Simulation summary

| Formula | Space group | Method | Result |
|---|---|---|---|
| GeHfMn | Pnma | r2SCAN | modulus of rigidity 88 GPa; modulus of elasticity in tension 216 GPa |
| tellurium(IV) fluoride | P212121 | r²SCAN+rVV10 | net magnetization 0.00 Bohr magnetons per atom |